Calculated properties

Crystal  Symmetry  System  Theory  Result
PdAuSe2  R-3m  -  DFT (r2SCAN)  reflectance (450 nm) 45 %; reflectance (550 nm) 46 %; reflectance (633 nm) 46 %; reflectance (650 nm) 46 %
Ca8IrPd2  C2/m  -  DFT (r2SCAN)  interband ε2 (0.5 eV) 55; interband ε2 (0.75 eV) 39; interband ε2 (1 eV) 26; interband ε2 (1.25 eV) 22; interband ε2 (1.5 eV) 18; interband ε2 (2 eV) 8.8
ordered Ta0.75Nb0.25Fe2  R3m  -  DFT (r2SCAN)  mean Bader charge (Ta) 0.81 e; mean Bader charge (Nb) 0.85 e; mean Bader charge (Fe) -0.41 e
LaLuO2  R-3m  -  DFT (r2SCAN)  permittivity at 633 nm (ε1) -12; permittivity at 633 nm (ε2) 12
Tl2FeSnCl6  P-1  119Sn Mössbauer spectroscopy  r2SCAN+rVV10  isomer shift against CaSnO3 or SnO2 (Sn) 4.31 mm/s; quadrupole splitting (Sn) -0.16 mm/s; field gradient Vzz (Sn) 1.73 ×10²¹ V/m²; field gradient's asymmetry (Sn) 0.74
SrCu8As4  I4/m  -  DFT (r2SCAN)  plasma frequency 3.25 eV; rms Fermi velocity 4.77 ×10⁵ m/s; resistivity times mean free path 23.2 ×10⁻¹⁶ Ω m²; lowest plasma frequency 2.33 eV; highest plasma frequency 4.57 eV; resistivity times mean free path along best axis 12.3 ×10⁻¹⁶ Ω m²
Sc6Mo7  R-3m  -  DFT (r2SCAN)  permittivity at 633 nm (ε1) -6.3; permittivity at 633 nm (ε2) 24
NiBO3  R-3c  -  r2SCAN+U  formation energy -1.8 eV per atom
Y5CoSe4  I4/m  -  DFT (r2SCAN)  largest spin moment within a sphere 0.95 μB
CeNiSb2  P21/m  -  DFT (r2SCAN)  states at the Fermi level per eV per atom of its element (Ce 5d) 0.44; states at the Fermi level per eV per atom of its element (Ce 4f) 1.03; states at the Fermi level per eV per atom of its element (Ni 3d) 0.69; states at the Fermi level per eV per atom of its element (Sb 5s) 0.023; states at the Fermi level per eV per atom of its element (Sb 5p) 0.32
TaReSi  Ima2  -  DFT (r2SCAN)  mean Bader charge (Ta) 1.33 e; mean Bader charge (Re) -0.82 e; mean Bader charge (Si) -0.51 e
Nb11Ru  Immm  -  DFT (r2SCAN)  colour CIELAB (L*) 83; colour CIELAB (a*) -1; colour CIELAB (b*) 3; colour CIELAB (C*) 3
Bi2SnS4  R-3m  -  r2SCAN+rVV10  field gradient Vzz (Bi) 1.21 ×10²¹ V/m²; field gradient's asymmetry (Bi) 0.00; quadrupole coupling size (Bi) 12.3 MHz; highest NQR line (Bi) 2.06 MHz; field gradient Vzz (Sn) -0.136 ×10²¹ V/m²; field gradient's asymmetry (Sn) 0.00
Sc4ZrAg3  P4/mmm  -  DFT (r2SCAN)  magnetic moment 0.0 μB per atom
AgMgCr2O8  C2/m  -  DFT (r2SCAN)  distance to the next valence band of its spin 0.18 eV
SrSnV2O8  C2/c  -  DFT (r2SCAN)  bulk modulus 62 GPa